Crystal, Space group, Method, Hyperbolic bandwidth [eV], Chroma in the L*a*b* color space, L* value, a*, b* component in CIE L*a*b* color space, Lowest plasma energy E_p over electric-field directions [eV]
Zr2MgN3, "P-3m1, trigonal", r2SCAN+rVV10, 0.72, 14, 53, 13, -6, 2.38
DyMg7, I4/mmm, r2SCAN, 0.00, 1, 89, 1, 0.0, 4.13